Calculated properties

When potassium diffusing by the vacancy mechanism in tantalum(IV) carbide (space group Fm-3m) (replacing tantalum, with a tantalum-site vacancy as its partner) is calculated with optB86b-vdW on r²SCAN geometries (remark: not checked against measurements), the Eb(solute–vacancy), with Eb > 0 for attraction is -0.13 eV.

We ran r²SCAN on platinum diffusing by the vacancy mechanism in cobalt disilicide (space group Fm-3m) (Pt substituting for Si together with an Si vacancy as the initial state, whose lowest-energy solute-vacancy complex places Pt on an Co site) (remark: not checked against measurements; a structure wasn't relaxed in its final electronic state; the host rearranges differently round the pair and the lone vacancy) and found that its Eb(solute–vacancy), with Eb > 0 for attraction is 0.99 eV.

We ran r²SCAN on Mo migration by the vacancy mechanism in TiSi2 (space group Cmcm) (on Ti's site, paired with a vacancy of Ti, axes a < c < b) (remark: not checked against measurements) and found that its Eb(solute–vacancy), with Eb > 0 for attraction is 0.26 eV.

When tantalum diffusing by the vacancy mechanism in molybdenum monophosphide (space group P-6m2) (replacing molybdenum, with a molybdenum-site vacancy as its partner) is calculated with r²SCAN (remark: not checked against measurements; a structure wasn't relaxed in its final electronic state), the Eb(solute–vacancy), with Eb > 0 for attraction is 0.10 eV.

When zirconium diffusing by the vacancy mechanism in molybdenum mononitride (space group Pnma) (replacing molybdenum, paired with a molybdenum vacancy, with b < c < a) is calculated with RPBE on r²SCAN geometries (remark: not checked against measurements; the perfect host can distort, which makes this less sure; a structure wasn't relaxed in its final electronic state), the Eb(solute–vacancy), with Eb > 0 for attraction is 0.54 eV.

We ran r²SCAN on silver diffusing by the vacancy mechanism in trimolybdenum silicide (space group Pm-3n) (replacing molybdenum, with a molybdenum-site vacancy as its partner) (remark: not checked against measurements) and found that its Eb(solute–vacancy), with Eb > 0 for attraction is 1.48 eV.

When platinum diffusing by the vacancy mechanism in columbium carbide (space group Fm-3m) (replacing niobium, with a niobium-site vacancy as its partner) is calculated with PBEsol on r²SCAN geometries (remark: not checked against measurements; the ideal crystal is unstable in this method), the Eb(solute–vacancy), with Eb > 0 for attraction is 0.35 eV.

We ran PBEsol on r²SCAN geometries on Sn migration by the vacancy mechanism in RuSi (space group Pm-3m) (starting from Sn on Ru's site and a vacancy of Ru, whose lowest pair has Sn moved to Si's site) (remark: not checked against measurements; may not be converged with the cell's size; the host rearranges differently round the pair and the lone vacancy) and found that its Eb(solute–vacancy), with Eb > 0 for attraction is 0.53 eV.